Calculated properties

Compound, Space group, Theory, Formation enthalpy [eV atom⁻¹]
CaNF, C2, DFT (r2SCAN), -2.43
Co2As2O7, P1, r2SCAN+U, -1.42
FeAuF6, R32, r2SCAN+rVV10, -1.82
Ga2RuO6, P321, DFT (r2SCAN), -1.48
NaFeO3, R-3, DFT (r2SCAN), -1.50
CO2, P42/mnm, DFT (r2SCAN), -1.36
Fe2O(SO4)2·6H2O, P-1, r2SCAN+U, -1.29
CaC2As2, Pm, DFT (r2SCAN), -0.48
LiZrON, Cmcm, r2SCAN+rVV10, -2.37
PbCuO2, Imma, r2SCAN+U, -1.03
Ni3MoO6, P-1, r2SCAN+U, -1.46
Y2ZrGeSe6, P-1, HSE06+D3, -1.59
IrSiP, Pmn21, DFT (r2SCAN), -0.64
beta-BBO (BaB2O4), -, DFT (r2SCAN), -2.89
ZnB4Sb3, P1, r2SCAN+rVV10, 0.10
ZrNiAg2, Pmmn, DFT (r2SCAN), -0.21